DFT results

1. CH3C(CH2)CH3 on Al/Ru-terminated RuAl(110): optB88-vdW//rev-vdW-DF2 (remark: the same calculation in rev-vdW-DF2 missed its lab check) chemisorption or physisorption energy (negative if bound) -1.20 eV, energy of formation from CH4(g) and H2(g) 2.07 eV
2. MeSH adsorbed on bare monoclinic ZrO2(-111), coverage 0.75 per nm², intact: HSE06-D3//r2SCAN+rVV10 (remark: not checked against measurements; at best metastable, as a reacted form is lower in r2SCAN+rVV10) E_slab+ads − E_slab − E_ads,free -1.12 eV
3. c-BN, Zn dopant on a B site, charge +1, spin 1, about C3v symmetry: HSE06 (remark: such values missed their lab check; not corrected for spin contamination) spin-spin contribution to the zero-field splitting D 2506 MHz, spin-spin ZFS parameter abs(E_SS) 0.00 MHz
4. gas-phase ligand exchange TaH3Cp2 + AlCl3 → TaH3CpCl + AlCpCl2: ωB97X-D3(BJ) Ta-Cl bond length in the first product (bond formed by the reaction) 2.30 angstrom, first-product Mayer bond order for the newly created Ta–Cl bond 1.10, Hirshfeld charge of Ta in the first product 0.38 e, length of the new aluminum–carbon bond in the second reaction product 2.19 angstrom, MBO(Al–C) for the new bond in the second product 2.18, Al Hirshfeld charge (product 2) 0.46 e